| Compound | Space group | System | Functional | Remark | Result | lab value |
|---|---|---|---|---|---|---|
| Hf2Se3Te3W | P3m1, no. 156 | - | HSE06 | - | calculated bandgap 0.00 eV | - |
| Hf4SnS10 (hafnium tin sulfide) | C2/m, no. 12 | - | rev-vdW-DF2 | - | direction-averaged hole mass m_h (harmonic mean) 0.739 m0 | - |
| As4Be2GeSi | I-4, no. 82 | - | r2SCAN | - | ΔH_f -0.27 eV per atom | - |
| Cd3MgS3Se | Fmmm, no. 69 | - | MACE-MPA-0 (machine-learned potential) | - | bulk elastic modulus 67 GPa | - |
| Co-Au-Al compound CoAuAl | F-43m, no. 216 | - | PBEsol+DMFT | not the ground state | long-time d-shell moment in the paramagnet (maximum over sites) 1.297 Bohr magnetons; highest instantaneous on-site magnetic moment of the d electrons 1.741 Bohr magnetons; QP mass enhancement 3.488 | - |
| KAgF2 (potassium silver fluoride) | Pmma, no. 51 | - | SevenNet-0 (machine-learned potential) | - | cell volume per atom 17.6 Å^3/atom | - |
| VZnCd2Al3 | C2/m | - | PBEsol+DMFT | - | long-time d-shell moment in the paramagnet (maximum over sites) 0.270 Bohr magnetons; highest instantaneous on-site magnetic moment of the d electrons 2.043 Bohr magnetons; QP mass enhancement 1.197 | - |
| Ti2MnPd2CoAl2 | P-4m2 | - | r2SCAN | doubtful: it includes the strain energy of another functional's geometry | ΔH_f -0.57 eV per atom | - |
| Al2As2GaP | Imm2, no. 44 | - | GFN1-xTB (tight binding) | - | lowest zone-centre optic mode frequency (negative when imaginary) 68.16 1/cm | - |
| IrRu4Ni3 | P2/m | - | r²SCAN+rVV10 | - | DOS within ~0.2 eV of E_F 1.185 states/eV per atom | - |
| XeC2O4F2 | C2/m | - | r²SCAN+D3(BJ) | - | bulk elastic modulus 9 GPa | - |
| Nb-Ti-Mo compound Nb3Ti2Mo2 | R-3m, no. 166 | in the unit cell of Nb3W2Mo2 | r²SCAN+rVV10 | - | DOS within ~0.2 eV of E_F 1.085 states/eV per atom | - |
| Hf3ZrN4 | Pm-3m | - | PET-MAD-S 1.6 (machine-learned potential) | - | cell volume per atom 11.8 Å^3/atom | - |
| B2GaInN4 | P3m1, no. 156 | - | r2SCAN | doubtful | relative permittivity ε_r (electronic contribution, averaged over directions) 6.183; zero-frequency electronic refractive index (directional average) 2.487 | - |
| D022 vanadium trialuminide | - | -1% isotropic strain within the (110) plane | r2SCAN | - | lattice parameter a 3.728 Å; unit-cell parameter c 8.153 Å; calculated density 3.866 g/cm^3; avg. NN distance r_NN 2.620 Å; shortest Al–neighbor distance in the first coordination shell 2.620 Å; longest Al bond length in the first coordination shell 2.762 Å | unstrained VAl3 (tetragonal, I4/mmm): a = 3.78, c = 8.322 Å |
| CrB2 (chromium diboride) | R-3m, no. 166 | - | r2SCAN | - | lattice parameter a 2.907 Å; unit-cell parameter c 19.11 Å; calculated density 5.245 g/cm^3; avg. NN distance r_NN 1.853 Å | CrB2 (P6/mmm): density = 5.2 g/cm³ (ceramic, bulk density) |